Simulation summary

Task: estimate the PET-OMAD-S (machine-learned potential) result for tungsten hemiboride (W2B) (#140) (+3.6% shear strain between [001] and [100]).
Answer: strain energy 7.938 meV per atom and shear stress τ 5.860 GPa

Task: estimate the PBEsol result for RbInI4O12 (#5) (+0.5% biaxial strain in the (001) plane).
Answer: strain energy -0.002 meV per atom and half-trace of the in-plane stress tensor (compression negative) 0.247 GPa

Q: What does PET-OMAD-S (machine-learned potential) give for indium orthovanadate (InVO4) (#88) (+3% shear strain between [100] and [001])?
A: The strain energy is 0.839 meV per atom and the shear stress τ is 0.850 GPa.

Task: estimate the PET-OMat-S (machine-learned potential) result for Hf2N2Se (P63/mmc) (+1.6% biaxial strain in the (0001) plane).
Answer: strain energy 8.408 meV per atom and half-trace of the in-plane stress tensor (compression negative) 5.381 GPa